Simulation summary

MPB, on r2SCAN with the gap of HSE06 run on Ga2 Ge1 N4 Zn1 in I-42m finished: minimum center-to-center spacing of two waveguides at a wavelength of 532 nm = 709 nm
MPB, on r2SCAN with the gap of HSE06 run on Ga1 O3 Si1 in I41/a finished: minimum center-to-center spacing of two waveguides at a wavelength of 532 nm = 1644 nm